DFT (r2SCAN) run on TaVWSi6 in Fmm2 finished: electron-phonon resistivity at 300 K = 13.5 μΩ cm
DFT (PBEsol) run on YNiGe2 in R-3m finished: electron-phonon resistivity at 300 K = 17.3 μΩ cm
DFT (PBEsol) run on Sc3SnC in Pm-3m finished: electron-phonon resistivity at 300 K = 23.0 μΩ cm
DFT (r2SCAN) run on ZrRu4Al3 in P4/mmm finished: electron-phonon resistivity at 300 K = 15.2 μΩ cm
DFT (r2SCAN) run on W2PtAg in Amm2 finished: electron-phonon resistivity at 300 K = 89.7 μΩ cm
DFT (PBEsol) run on ZrTiAg2Cu2In2 in P-4m2 finished: electron-phonon resistivity at 300 K = 24.6 μΩ cm
DFT (r2SCAN) run on La2YNi2 in Cmmm finished: electron-phonon resistivity at 300 K = 58.9 μΩ cm
DFT (r2SCAN) run on V7Pt in Im-3m finished: electron-phonon resistivity at 300 K = 22.4 μΩ cm
DFT (PBEsol) run on Ti3VCN3 in Pmm2 finished: electron-phonon resistivity at 300 K = 34.1 μΩ cm
DFT (PBEsol) run on CaAgZn2 in R-3m finished: electron-phonon resistivity at 300 K = 16.3 μΩ cm
DFT (PBEsol) run on ZrTa2C2 in Immm finished: electron-phonon resistivity at 300 K = 16.1 μΩ cm
DFT (PBEsol) run on TiZnB in P-3m1 finished: electron-phonon resistivity at 300 K = 33.8 μΩ cm
DFT (PBEsol) run on TiMoCN in P-3m1 finished: electron-phonon resistivity at 300 K = 35.9 μΩ cm
DFT (r2SCAN) run on Ba2TiTaO6 in Fm-3m finished: electron-phonon resistivity at 300 K = 16.7 μΩ cm
DFT (r2SCAN) run on Ni2CuAl in Pmmm finished: electron-phonon resistivity at 300 K = 5.5 μΩ cm
DFT (r2SCAN) run on LaScNi2Ga2 in P-3m1 finished: electron-phonon resistivity at 300 K = 76.7 μΩ cm